Crystal  Symmetry  Method  Result
Lu2Au  Pnma, No. 62  DFT-r2SCAN  absorptive part ε2 of the interband dielectric function averaged from 800 to 2500 nm 28
C24H20Mn3N10O10  P-1, No. 2  r2SCAN+rVV10  mh at 4° to [001] 12 m0
Na6SeO6  R-3, No. 148  DFT-r2SCAN  dNN(Se–O) 1.85 angstrom; dNN(Na–O) 2.24 angstrom
ZrTi4In3  P4/mmm, No. 123  DFT-r2SCAN  In 5p PDOS per atom integrated over occupied states 2.5; centre of gravity of the occupied In 5p states with respect to the Fermi energy -2.79 eV
Li2CaSiO4  I-42m  DFT-r2SCAN  rigidity modulus 60.4 GPa; elastic modulus (E) 151 GPa; Poisson's ratio 0.25; ρ_calc 2.97 g cm⁻³; incompressibility K 97.2 GPa; Ranganathan–Ostoja-Starzewski anisotropy index 0.95
CaIn2Bi2  I4/mmm, No. 139  r2SCAN+rVV10  avg. Bader vol. (Ca) 16.1 Å3; avg. Bader vol. (In) 27.2 Å3; avg. Bader vol. (Bi) 41.9 Å3
BaAg6O4  Pnna, No. 52  DFT-r2SCAN  dNN(Ag–O) 2.06 angstrom; dNN(Ba–O) 2.59 angstrom
Pb2MnSnCl8  P2/m, No. 10  r2SCAN+U+rVV10  average manganese spin moment with its induced spin polarisation included 5 Bohr magnetons